DFT results

F(ads) on the (Al,Ru)-terminated (110) face of RuAl, the most weakly bound atom of an adsorbed layer of 5.3 F atoms/nm² (4 per cell), with the others left on the surface, most stable site
functional: rev-vdW-DF2
F vib. freq. (fixed host, min. of 3 modes): 56 cm⁻¹
middle of three vibrational eigenfrequencies with only the F atom free to move: 186 cm⁻¹
highest of the three vibrational frequencies of F (host atoms fixed): 344 cm⁻¹